First-principles data

[DFT-r2SCAN] hexagonal SnTaS2 [P-6m2]: E_f = -0.94 eV per atom
[DFT-r2SCAN] epsilon carbide (Fe3C): computed energy gap = 0.00 eV [expt.: Fe3C (Pnma): band gap 0 eV (a metal, no gap)]
[DFT-HSE06] tetragonal Li2HgSiSe4 [I-42m]: E_f = -0.84 eV per atom
[DFT-HSE06] Li3NbS4 [P-43m]: computed energy gap = 3.76 eV
[r2SCAN+D4] trigonal Li3LuBi2S6 [P-3m1]: net spin moment = 0.00 μ_B/atom
[r2SCAN, from the Fermi surface] tetragonal Ta2NbO3 [P4/mmm]: average plasma frequency = 5.28 eV
[r2SCAN+D4] monoclinic NH2Cl [P21]: principal EFG component Vzz at Cl = 46.78 10²¹ V/m², chlorine quadrupole asymmetry parameter = 0.02, ³⁵Cl nuclear quadrupole resonance frequency = 46.21 MHz, ³⁵Cl quadrupolar coupling constant CQ = 92.42 MHz
[r2SCAN+rVV10, from the optical spectrum] rhombohedral Ca2Ag2I [R-3m]: plasma frequency of the conduction electrons = 3.61 eV